Relaxed structures from a DFT study of Zn on Ta's site at the 1/2⟨111⟩ 71° mixed dislocation in Ta (Im-3m)

They can include metastable forms and reference structures, such as a clean host or a free molecule. Learned potentials proposed many of the starting structures, and made any amorphous part.

The defect in the dipole's cell (Ta413Zn), relaxed in PBEsol with the first 231 atoms held:
414
Lattice="30.8487 0 -0.4737 1.2608 27.9065 0.4453 0 0 8.5265" pbc="T T T"
Ta 14.874 15.332 0.028
Ta 7.152 10.682 0.148
Ta 10.999 13.112 0.087
Ta 7.092 15.407 0.147
Ta 19.155 22.257 0.098
Ta 10.897 8.396 0.165
Ta 3.28 12.8 0.208
Ta 23.549 24.294 0.231
Ta 4.018 3.467 0.433
Ta 8.194 5.916 0.442
Ta 27.9 21.998 0.473
Ta 8.321 1.388 0.553
Ta 12.544 3.618 0.685
Ta 25.194 19.517 0.75
Ta 13.573 13.009 0.996
Ta 13.613 17.757 0.997
Ta 17.624 19.985 0.979
Ta 9.647 20.142 1.04
Ta 5.534 22.376 1.026
Ta 13.698 22.417 1.038
Ta 1.227 24.447 0.955
Ta 9.606 24.735 1.019
Ta 5.402 26.893 0.951
Ta 6.077 8.172 1.098
Ta 9.707 10.812 1.052
Ta 5.829 12.969 1.112
Ta 9.69 15.467 1.05
Ta 5.74 17.719 1.105
Ta 21.946 22.139 1.067
Ta 17.883 24.565 1.094
Ta 13.751 26.983 1.077
Ta 1.963 15.114 1.179
Ta 1.703 19.909 1.154
Ta 26.382 24.253 1.28
Ta 2.677 1.157 1.415
Ta 6.875 3.611 1.431
Ta 30.835 22.162 1.491
Ta 11.108 1.388 1.567
Ta 11.217 5.923 1.664
Ta 31.465 17.425 1.678
Ta 27.564 19.526 1.82
Ta 8.526 8.387 1.937
Ta 16.213 17.662 1.913
Ta 20.225 19.872 1.871
Ta 4.061 24.584 1.924
Ta 8.203 26.988 1.936
Ta 12.26 10.707 1.957
Ta 8.401 13.1 2.016
Ta 12.291 15.434 1.957
Ta 8.356 17.796 2.011
Ta 4.319 20.026 2.043
Ta 12.322 20.127 1.968
Ta 16.417 22.349 1.992
Ta 8.263 22.433 1.974
Ta 12.353 24.729 1.994
Ta 4.626 10.489 2.079
Ta 4.515 15.278 2.082
Ta 24.877 21.99 2.094
Ta 20.705 24.43 2.068
Ta 16.543 26.885 2.065
Ta 5.258 5.752 2.266
Ta 29.218 24.302 2.327
Ta 5.515 1.293 2.397
Ta 9.711 3.66 2.478
Ta 13.907 1.295 2.568
Ta 22.75 19.713 2.738
Ta 30.013 19.743 2.659
Ta 2.568 26.757 2.815
Ta 10.998 13.112 2.929
Ta 14.874 15.332 2.871
Ta 10.988 17.809 2.925
Ta 14.983 20.069 2.899
Ta 2.786 22.284 2.927
Ta 19.155 22.257 2.94
Ta 10.982 22.448 2.926
Ta 6.848 24.683 2.892
Ta 10.978 27.022 2.926
Ta 10.897 8.396 3.007
Ta 7.152 10.682 2.99
Ta 7.092 15.407 2.989
Ta 3.157 17.596 3.046
Ta 6.974 20.103 2.959
Ta 15.106 24.668 2.965
Ta 3.28 12.8 3.051
Ta 23.549 24.294 3.073
Ta 4.018 3.467 3.275
Ta 8.194 5.916 3.284
Ta 27.9 21.998 3.315
Ta 8.321 1.388 3.396
Ta 12.544 3.618 3.527
Ta 25.193 19.517 3.592
Ta 13.573 13.009 3.838
Ta 13.613 17.757 3.839
Ta 17.624 19.985 3.821
Ta 1.227 24.447 3.798
Ta 5.402 26.893 3.793
Ta 6.078 8.172 3.94
Ta 9.707 10.812 3.894
Ta 9.69 15.466 3.893
Ta 5.74 17.719 3.947
Ta 9.647 20.142 3.882
Ta 21.946 22.139 3.909
Ta 5.534 22.376 3.869
Ta 13.698 22.417 3.88
Ta 17.883 24.565 3.937
Ta 9.606 24.735 3.861
Ta 13.751 26.983 3.919
Ta 5.829 12.969 3.954
Ta 1.963 15.114 4.021
Ta 1.703 19.909 3.996
Ta 26.382 24.253 4.122
Ta 2.677 1.157 4.257
Ta 6.875 3.611 4.273
Ta 30.835 22.162 4.333
Ta 11.108 1.388 4.409
Ta 11.216 5.923 4.506
Ta 31.465 17.425 4.52
Ta 27.564 19.526 4.662
Ta 20.225 19.872 4.714
Ta 8.527 8.387 4.779
Ta 12.26 10.707 4.799
Ta 12.291 15.434 4.799
Ta 16.213 17.662 4.755
Ta 12.322 20.127 4.81
Ta 16.417 22.349 4.834
Ta 8.263 22.433 4.816
Ta 4.061 24.584 4.767
Ta 12.353 24.729 4.836
Ta 8.203 26.988 4.778
Ta 4.626 10.489 4.921
Ta 8.401 13.1 4.858
Ta 4.515 15.278 4.924
Ta 8.356 17.796 4.853
Ta 4.319 20.026 4.885
Ta 24.877 21.99 4.937
Ta 20.705 24.43 4.911
Ta 16.543 26.885 4.907
Ta 5.258 5.752 5.108
Ta 5.515 1.293 5.239
Ta 29.218 24.302 5.169
Ta 9.711 3.66 5.32
Ta 13.907 1.295 5.41
Ta 30.013 19.743 5.501
Ta 22.75 19.713 5.581
Ta 14.874 15.332 5.713
Ta 14.984 20.069 5.741
Ta 6.848 24.683 5.734
Ta 2.568 26.757 5.657
Ta 10.897 8.396 5.849
Ta 7.152 10.682 5.833
Ta 10.999 13.113 5.771
Ta 7.092 15.407 5.831
Ta 10.988 17.809 5.767
Ta 6.974 20.103 5.801
Ta 2.786 22.284 5.769
Ta 19.155 22.257 5.782
Ta 10.982 22.448 5.768
Ta 15.106 24.668 5.807
Ta 10.978 27.022 5.768
Ta 3.28 12.8 5.893
Ta 3.157 17.596 5.889
Ta 23.549 24.295 5.915
Ta 4.018 3.467 6.117
Ta 8.194 5.916 6.127
Ta 8.321 1.388 6.238
Ta 27.899 21.998 6.158
Ta 12.544 3.618 6.369
Ta 25.194 19.517 6.434
Ta 1.227 24.447 6.64
Ta 5.402 26.893 6.635
Ta 9.707 10.812 6.736
Ta 13.573 13.009 6.68
Ta 9.69 15.467 6.735
Ta 13.613 17.757 6.681
Ta 17.624 19.985 6.663
Ta 9.647 20.142 6.724
Ta 5.534 22.376 6.711
Ta 13.698 22.417 6.722
Ta 9.606 24.735 6.703
Ta 6.077 8.172 6.782
Ta 5.829 12.969 6.796
Ta 5.74 17.719 6.789
Ta 1.703 19.909 6.838
Ta 21.946 22.139 6.751
Ta 17.883 24.565 6.779
Ta 13.751 26.983 6.761
Ta 1.963 15.114 6.864
Ta 26.382 24.253 6.964
Ta 2.677 1.157 7.099
Ta 6.875 3.611 7.115
Ta 30.835 22.162 7.175
Ta 11.108 1.388 7.251
Ta 11.217 5.923 7.347
Ta 31.465 17.425 7.362
Ta 27.564 19.526 7.504
Ta 8.527 8.387 7.621
Ta 12.26 10.707 7.641
Ta 12.291 15.434 7.642
Ta 16.213 17.662 7.598
Ta 20.225 19.872 7.555
Ta 4.061 24.584 7.609
Ta 8.203 26.988 7.62
Ta 8.401 13.1 7.7
Ta 8.356 17.796 7.695
Ta 4.319 20.026 7.727
Ta 12.322 20.127 7.653
Ta 16.417 22.349 7.676
Ta 8.263 22.433 7.659
Ta 12.353 24.729 7.678
Ta 16.543 26.885 7.75
Ta 4.626 10.49 7.763
Ta 4.515 15.278 7.767
Ta 24.877 21.99 7.778
Ta 20.705 24.43 7.752
Ta 5.258 5.752 7.95
Ta 29.218 24.303 8.01
Ta 5.515 1.293 8.081
Ta 9.712 3.66 8.162
Ta 13.907 1.295 8.252
Ta 30.014 19.743 8.343
Ta 22.751 19.713 8.422
Ta 2.568 26.757 8.5
Ta 10.988 17.809 8.61
Ta 6.974 20.103 8.643
Ta 14.983 20.069 8.584
Ta 2.786 22.284 8.612
Ta 10.982 22.448 8.611
Ta 6.848 24.683 8.577
Ta 15.106 24.668 8.65
Ta 10.978 27.022 8.611
Ta 3.157 17.596 8.731
Ta 22.346 0.932 -0.164
Ta 18.214 3.352 -0.18
Ta 30.348 10.194 -0.194
Ta 30.262 14.942 -0.199
Ta 26.487 3.174 -0.099
Ta 22.404 5.508 -0.12
Ta 30.551 5.537 -0.115
Ta 26.432 7.773 -0.126
Ta 18.467 7.929 -0.056
Ta 22.487 10.144 -0.078
Ta 26.402 12.45 -0.132
Ta 22.521 14.898 -0.084
Ta 30.691 1.022 -0.037
Ta 14.782 10.531 0.032
Ta 18.663 12.706 -0.025
Ta 3.539 8.005 0.232
Ta 19.362 26.751 0.203
Ta 27.772 26.525 0.361
Ta 16.732 1.162 0.71
Ta 25.111 0.896 0.831
Ta 20.987 3.24 0.785
Ta 25.104 5.476 0.826
Ta 16.947 5.656 0.82
Ta 29.121 7.81 0.79
Ta 25.098 10.092 0.824
Ta 28.997 12.499 0.766
Ta 25.091 14.795 0.829
Ta 28.94 17.23 0.766
Ta 29.241 3.235 0.865
Ta 21.126 7.846 0.857
Ta 17.317 10.373 0.938
Ta 21.218 12.583 0.882
Ta 17.432 15.197 0.941
Ta 21.31 17.378 0.882
Ta 13.341 8.198 1.02
Ta 2.087 10.318 1.183
Ta 22.186 26.617 1.19
Ta 2.457 5.63 1.302
Ta 30.578 26.621 1.361
Ta 19.553 1.029 1.691
Ta 15.393 3.483 1.69
Ta 27.724 10.113 1.747
Ta 27.689 14.807 1.74
Ta 27.887 0.929 1.821
Ta 23.744 3.197 1.768
Ta 27.815 5.483 1.786
Ta 19.687 5.575 1.771
Ta 23.772 7.785 1.796
Ta 23.806 12.464 1.804
Ta 19.973 15.051 1.85
Ta 23.832 17.202 1.799
Ta 15.872 8.04 1.885
Ta 19.892 10.241 1.851
Ta 16.12 12.858 1.908
Ta 0.726 12.634 2.146
Ta 0.924 7.888 2.186
Ta 24.985 26.525 2.19
Ta 1.181 3.33 2.305
Ta 30.349 10.191 2.649
Ta 30.262 14.944 2.644
Ta 22.344 0.934 2.679
Ta 26.487 3.178 2.738
Ta 18.217 3.351 2.663
Ta 22.397 5.493 2.716
Ta 30.553 5.54 2.728
Ta 14.149 5.774 2.691
Ta 26.452 7.775 2.711
Ta 26.403 12.449 2.703
Ta 26.386 17.099 2.705
Ta 30.69 1.02 2.806
Ta 18.47 7.931 2.781
Ta 22.479 10.157 2.757
Ta 18.663 12.709 2.818
Ta 22.519 14.897 2.76
Ta 18.781 17.537 2.821
Ta 14.782 10.53 2.875
Ta 19.364 26.754 3.047
Ta 3.538 8.005 3.076
Ta 27.773 26.526 3.204
Ta 16.733 1.163 3.553
Ta 20.999 3.258 3.64
Ta 29.104 7.811 3.644
Ta 29 12.501 3.609
Ta 28.94 17.23 3.607
Ta 25.112 0.893 3.673
Ta 29.242 3.234 3.707
Ta 25.113 5.467 3.667
Ta 16.946 5.656 3.663
Ta 21.11 7.845 3.698
Ta 25.105 10.103 3.666
Ta 21.224 12.57 3.733
Ta 25.092 14.796 3.67
Ta 21.311 17.378 3.725
Ta 17.314 10.373 3.781
Ta 17.433 15.197 3.783
Ta 13.341 8.198 3.86
Ta 2.085 10.319 4.024
Ta 22.187 26.619 4.031
Ta 2.456 5.629 4.144
Ta 30.578 26.622 4.202
Ta 19.554 1.031 4.53
Ta 15.391 3.483 4.531
Ta 23.74 3.197 4.605
Ta 27.821 5.486 4.623
Ta 19.689 5.571 4.609
Zn 23.776 7.792 4.638
Ta 27.727 10.112 4.585
Ta 23.801 12.471 4.64
Ta 27.689 14.808 4.585
Ta 23.832 17.203 4.641
Ta 27.887 0.93 4.667
Ta 15.872 8.04 4.733
Ta 19.889 10.247 4.686
Ta 16.119 12.861 4.75
Ta 19.976 15.045 4.689
Ta 0.921 7.888 5.025
Ta 0.728 12.635 4.989
Ta 24.985 26.526 5.032
Ta 1.182 3.33 5.147
Ta 22.346 0.93 5.521
Ta 18.215 3.352 5.504
Ta 14.15 5.773 5.533
Ta 30.35 10.194 5.491
Ta 26.394 12.434 5.541
Ta 30.262 14.942 5.486
Ta 26.384 17.099 5.547
Ta 30.69 1.022 5.647
Ta 26.476 3.192 5.574
Ta 22.393 5.494 5.567
Ta 30.553 5.536 5.569
Ta 26.453 7.772 5.56
Ta 18.486 7.929 5.615
Ta 22.48 10.155 5.605
Ta 22.522 14.899 5.601
Ta 14.783 10.532 5.717
Ta 18.66 12.708 5.658
Ta 18.781 17.538 5.663
Ta 3.54 8.004 5.918
Ta 19.362 26.752 5.889
Ta 27.771 26.527 6.046
Ta 16.733 1.161 6.395
Ta 28.995 12.503 6.45
Ta 28.939 17.229 6.45
Ta 25.114 0.896 6.515
Ta 20.988 3.244 6.476
Ta 29.24 3.233 6.548
Ta 25.11 5.465 6.516
Ta 16.945 5.658 6.503
Ta 21.108 7.847 6.546
Ta 29.12 7.812 6.48
Ta 25.105 10.102 6.514
Ta 25.094 14.795 6.512
Ta 17.316 10.37 6.622
Ta 21.217 12.585 6.571
Ta 17.432 15.199 6.624
Ta 21.31 17.377 6.566
Ta 13.343 8.198 6.703
Ta 2.086 10.317 6.867
Ta 22.185 26.618 6.873
Ta 2.458 5.63 6.986
Ta 30.576 26.624 7.044
Ta 19.554 1.031 7.377
Ta 23.736 3.197 7.441
Ta 15.392 3.482 7.374
Ta 19.692 5.568 7.446
Ta 27.723 10.109 7.422
Ta 27.69 14.812 7.424
Ta 27.889 0.927 7.506
Ta 27.818 5.49 7.461
Ta 23.772 7.785 7.47
Ta 19.891 10.247 7.524
Ta 23.798 12.466 7.478
Ta 19.975 15.044 7.535
Ta 23.832 17.202 7.484
Ta 15.869 8.041 7.571
Ta 16.12 12.859 7.593
Ta 0.726 12.633 7.831
Ta 0.919 7.888 7.871
Ta 24.985 26.526 7.874
Ta 1.181 3.331 7.99
Ta 14.149 5.773 8.376
Ta 26.386 17.099 8.389
Ta 18.78 17.538 8.505

The defect in the perfect supercell (Ta215Zn), relaxed in PBEsol with the first 36 atoms held:
216
Lattice="21.4369 0 -0.9474 12.0583 20.8855 0 0 0 8.5265" pbc="T T T"
Ta 8.039 9.283 0
Ta 12.058 11.603 0
Ta 24.117 13.924 0
Ta 20.097 16.244 0
Ta 10.719 9.283 0.947
Ta 6.699 11.603 0.947
Ta 18.757 13.924 0.947
Ta 22.777 16.244 0.947
Ta 9.379 6.962 1.895
Ta 9.379 11.603 1.895
Ta 21.437 13.924 1.895
Ta 21.437 18.565 1.895
Ta 8.039 9.283 2.842
Ta 12.058 11.603 2.842
Ta 24.117 13.924 2.842
Ta 20.097 16.244 2.842
Ta 10.719 9.283 3.79
Ta 6.699 11.603 3.79
Ta 18.757 13.924 3.79
Ta 22.777 16.244 3.79
Ta 9.379 6.962 4.737
Ta 9.379 11.603 4.737
Ta 21.437 13.924 4.737
Ta 21.437 18.565 4.737
Ta 8.039 9.283 5.684
Ta 12.058 11.603 5.684
Ta 24.117 13.924 5.684
Ta 20.097 16.244 5.684
Ta 10.719 9.283 6.632
Ta 6.699 11.603 6.632
Ta 18.757 13.924 6.632
Ta 22.777 16.244 6.632
Ta 9.379 6.962 7.579
Ta 9.379 11.603 7.579
Ta 21.437 13.924 7.579
Ta 21.437 18.565 7.579
Ta 8.039 0.001 -0.001
Ta 16.086 0.006 0
Ta 4.004 2.319 0.002
Ta 12.064 2.321 0.005
Zn 20.097 2.32 0
Ta 8.038 4.641 -0.001
Ta 16.084 4.637 -0.001
Ta 24.109 4.635 0
Ta 20.098 6.95 0
Ta 4.019 6.958 0.001
Ta 12.058 6.963 0
Ta 16.081 9.28 -0.004
Ta 24.115 9.279 0.003
Ta 20.098 11.6 -0.001
Ta 8.039 13.925 0
Ta 16.078 13.923 -0.001
Ta 12.056 16.248 0.001
Ta 28.138 16.248 -0.003
Ta 16.076 18.569 0
Ta 24.118 18.565 0
Ta 32.156 18.578 0
Ta 2.673 0.004 0.947
Ta 10.72 0 0.948
Ta 6.694 2.32 0.943
Ta 14.753 2.322 0.945
Ta 10.719 4.641 0.948
Ta 22.77 6.948 0.943
Ta 6.698 6.962 0.947
Ta 14.74 6.958 0.947
Ta 18.76 9.279 0.946
Ta 14.738 11.604 0.948
Ta 22.776 11.602 0.947
Ta 10.717 13.927 0.948
Ta 26.796 13.923 0.949
Ta 18.758 18.565 0.947
Ta 26.797 18.57 0.946
Ta 18.753 4.643 0.953
Ta 14.735 16.247 0.951
Ta 30.807 20.882 0.958
Ta 5.357 -0.002 1.893
Ta 13.402 0.002 1.896
Ta 1.346 2.317 1.898
Ta 9.379 2.321 1.895
Ta 17.414 2.32 1.902
Ta 5.356 4.641 1.893
Ta 13.401 4.641 1.895
Ta 21.437 4.641 1.891
Ta 17.419 6.962 1.894
Ta 25.452 6.959 1.894
Ta 5.358 9.281 1.895
Ta 13.399 9.284 1.893
Ta 21.437 9.277 1.893
Ta 17.416 11.603 1.893
Ta 25.456 11.601 1.895
Ta 13.396 13.925 1.895
Ta 9.38 16.248 1.895
Ta 17.416 16.246 1.896
Ta 25.457 16.243 1.893
Ta 13.39 18.578 1.889
Ta 29.475 18.564 1.896
Ta 8.039 0 2.841
Ta 16.09 0.004 2.837
Ta 4.02 2.32 2.839
Ta 12.059 2.322 2.843
Ta 20.098 2.321 2.84
Ta 8.039 4.64 2.841
Ta 16.09 4.637 2.838
Ta 24.106 4.632 2.837
Ta 20.095 6.948 2.837
Ta 12.06 6.962 2.843
Ta 16.08 9.277 2.842
Ta 24.116 9.281 2.843
Ta 20.096 11.601 2.842
Ta 8.037 13.924 2.841
Ta 16.076 13.926 2.842
Ta 12.057 16.25 2.842
Ta 28.139 16.25 2.842
Ta 16.074 18.567 2.841
Ta 24.119 18.565 2.842
Ta 32.151 18.579 2.839
Ta 12.056 20.881 2.845
Ta 2.669 0.008 3.784
Ta 10.718 0 3.789
Ta 18.762 0.012 3.794
Ta 6.694 2.32 3.79
Ta 14.734 2.32 3.798
Ta 22.764 2.319 3.791
Ta 10.718 4.641 3.789
Ta 18.765 4.63 3.792
Ta 6.697 6.961 3.79
Ta 14.739 6.957 3.79
Ta 22.779 6.966 3.796
Ta 18.761 9.278 3.787
Ta 14.738 11.605 3.79
Ta 22.776 11.602 3.789
Ta 10.717 13.927 3.789
Ta 26.797 13.925 3.788
Ta 14.738 16.246 3.791
Ta 18.756 18.565 3.79
Ta 26.798 18.57 3.79
Ta 5.354 -0.001 4.735
Ta 13.404 0.001 4.739
Ta 21.43 0.011 4.733
Ta 9.379 2.321 4.737
Ta 17.431 2.322 4.735
Ta 5.353 4.641 4.735
Ta 13.404 4.642 4.738
Ta 21.433 4.629 4.731
Ta 17.417 6.966 4.729
Ta 5.359 9.282 4.737
Ta 13.398 9.283 4.737
Ta 21.436 9.277 4.737
Ta 17.419 11.601 4.736
Ta 25.455 11.602 4.738
Ta 13.397 13.926 4.738
Ta 9.38 16.25 4.737
Ta 17.418 16.244 4.737
Ta 25.457 16.245 4.737
Ta 13.399 18.561 4.745
Ta 29.473 18.561 4.731
Ta 8.04 0 5.685
Ta 16.089 0.01 5.69
Ta 4.024 2.322 5.675
Ta 12.064 2.321 5.684
Ta 20.096 2.32 5.686
Ta 8.039 4.641 5.684
Ta 16.089 4.633 5.69
Ta 24.104 4.638 5.689
Ta 20.102 6.948 5.687
Ta 4.018 6.957 5.684
Ta 12.06 6.962 5.684
Ta 16.078 9.281 5.683
Ta 24.114 9.277 5.684
Ta 20.098 11.6 5.685
Ta 8.04 13.925 5.684
Ta 16.078 13.922 5.684
Ta 12.055 16.249 5.687
Ta 28.137 16.246 5.683
Ta 16.077 18.57 5.684
Ta 24.118 18.566 5.683
Ta 32.158 18.579 5.689
Ta 2.668 0.004 6.635
Ta 10.718 0.001 6.632
Ta 18.758 0 6.634
Ta 6.699 2.32 6.631
Ta 14.737 2.322 6.635
Ta 10.718 4.641 6.632
Ta 18.76 4.646 6.628
Ta 6.697 6.962 6.632
Ta 14.742 6.959 6.633
Ta 22.778 6.963 6.63
Ta 18.759 9.277 6.631
Ta 14.739 11.601 6.632
Ta 22.778 11.603 6.633
Ta 10.719 13.926 6.632
Ta 26.797 13.926 6.632
Ta 14.735 16.25 6.632
Ta 30.816 16.25 6.633
Ta 18.756 18.565 6.631
Ta 26.801 18.568 6.632
Ta 5.357 0.001 7.578
Ta 13.402 0 7.581
Ta 1.343 2.322 7.571
Ta 9.379 2.321 7.579
Ta 17.412 2.325 7.574
Ta 5.355 4.639 7.578
Ta 13.401 4.643 7.581
Ta 21.446 4.644 7.568
Ta 17.426 6.949 7.585
Ta 5.359 9.284 7.581
Ta 13.4 9.281 7.578
Ta 21.436 9.279 7.578
Ta 17.419 11.602 7.578
Ta 25.457 11.604 7.578
Ta 13.399 13.924 7.581
Ta 17.417 16.244 7.581
Ta 25.458 16.246 7.579
Ta 13.397 18.565 7.58
Ta 29.483 18.579 7.583
Ta 0.005 -0.002 8.52
